Calculated properties

With LAK with a full core hole on r²SCAN geometries, we obtain for an O atom (neighbours Zn at 1.97 Å (which has 4 O), Zn at 1.97 Å (4 O), In at 2.20 Å (6 O), In at 2.37 Å (6 O)) in amorphous multicomponent oxide with In, Ga and Zn cations in a mole ratio of 1:3:6 (defect-free, quenched sample 6, 1 eV broadening, energy scale calibrated to ZnO's measured peak) (remark: not checked against measurements; a learned potential made the glass) a peak absorption cross section at the oxygen K edge (1st peak out of 2) of 1.30 Mb and an oxygen K-edge photoabsorption cross section at peak 2 of 2 of 0.74 Mb.
Calculations on an O atom (neighbours In at 2.05 Å (which has 6 O), In at 2.05 Å (6 O), In at 2.11 Å (6 O)) in amorphous multicomponent oxide with In, Ga and Zn cations in a mole ratio of 3:1:1 (defect-free, quenched sample 7, 1 eV broadening, energy scale calibrated to ZnO's measured peak) with r²SCAN with half a core hole (remark: not checked against measurements; a learned potential made the glass) yield a peak absorption cross section at the oxygen K edge (1st peak out of 2) of 1.09 Mb and an oxygen K-edge photoabsorption cross section at peak 2 of 2 of 0.85 Mb.